First-principles data

gaseous TaCl4(NHtBu)⁻ (doublet, anion of: (tert-butylamido)tetrachlorotantalum) was studied in ωB97X-D3(BJ), where its shortest Ta-Cl distance (center to ligand) equals 2.362 Å, its longest Ta-Cl distance (center to ligand) equals 2.438 Å, its Ta-N distance equals 1.962 Å, its smallest Cl-Ta-Cl angle equals 89 degrees, its largest Cl-Ta-Cl angle equals 176 degrees and its smallest Cl-Ta-N angle equals 85 degrees.
gaseous TaCl5(NH3) was studied in PBE0-D3(BJ), where its shortest Ta-Cl distance (centre to ligand) equals 2.266 Å, its longest Ta-Cl distance (centre to ligand) equals 2.330 Å, its Ta-N distance (centre to ligand) equals 2.319 Å, its intrinsic atomic orbital charge on the central Ta equals 1.32 e and its Bader charge on the central Ta equals 2.68 e.
Within ωB97X-D3(BJ), gaseous TaCl4(OSiMe3)⁺ (doublet, in loosely held pieces, cation of: tetrachloro(trimethylsiloxo)tantalum) is found to have a shortest Ta-Cl distance of 2.227 Å and a Ta-O distance of 1.847 Å.